DFT results

[r²SCAN] La₄CS₃ (space group P2/c): reflectivity at 450 nm = 18 %, reflectivity at 550 nm = 18 %, reflectivity at 633 nm = 18 %, reflectivity at 650 nm = 18 %
[r²SCAN] HoKRb₂F₆ (space group P2₁/c): elastic constant C46 = -2.1 GPa